FeCo6 [No. 148] by r²SCAN => total magnetic moment per atom 1.94 Bohr magnetons per atom
LiLuCl4 [No. 13] by r²SCAN => total magnetic moment per atom 0.00 Bohr magnetons per atom